* Zr₂MnIr₂RhAl₂ [P4̄m2, no. 115]: HSE03 volume 15.2 Å^3/atom
* Hg3ZnS2Te2 [P3m1], -1.2% biaxial strain in the (0001) plane: Stillinger-Weber (force field) volume 27.4 Å^3/atom
* LaY₃Co₂In₂ intermetallic [Cm, no. 8], biaxial ε∥ = -1%, (001) plane: WC DOS near EF (about ±0.2 eV) 0.762 states/eV per atom
* Sr2TaZrO6 [R-3], on the lattice of Ca2TaZrO6: r²SCAN mean NN distance 2.097 angstrom, average distance from the Sr site to its 6 nearest neighbors 2.686 angstrom